Computed values

RPBE ΔSCF on r²SCAN+rVV10 geometries predicts that a surface W atom (bonded to O and 10 W, and to Cl and Mo of the adsorbate; 1.0 Å below the adsorbate-free surface's top heavy atom) beside reacted MoO2Cl2 (split into ClMoO2 (on W) and Cl (on W)) on W(110)-(2×1) with 0.5 ML of O in threefold hollow sites (adsorbed at a surface density of 0.88 × 10¹⁴ per cm²) (remark: its lab check passed, but had no case like this; other products may be lower) has a W 4f7/2 BE (vs. E_F, one-point calibration to experiment) of 31.61 eV and a W 4f7/2 BE shift from the substrate signal of 0.22 eV.